We ran HSE on an ultrathin sheet of InSiTe3 and found that its electron affinity is 4.17 eV.

We ran PBEsol+DMFT on LaRuFeSi2 (space group I-4m2, no. 119) and found that its largest lasting moment of a d shell in the paramagnet is 0.388 μB, its largest instantaneous moment of a d shell is 1.761 μB and its mass enhancement of the quasiparticles is 1.301.

When Ir substituting for Rh (4-fold site) in MnRh5Se8 (space group I-4m2) (1 in 10) is calculated with SCAN+rVV10 (remark: doubtful), the density of states within about 0.4 eV of the Fermi level is 0.378 states/eV per atom, the spin polarisation near the Fermi level is 5.56 %, the net spin moment of the cell is 4.114 μB and the largest spin moment on one atom is 3.831 μB.

We ran MACE-MPA-0 (machine-learned potential) on the (010) surface of GeSiO4 (space group Pc) (7.1 Å film) and found that its surface energy is 1.38 J/m².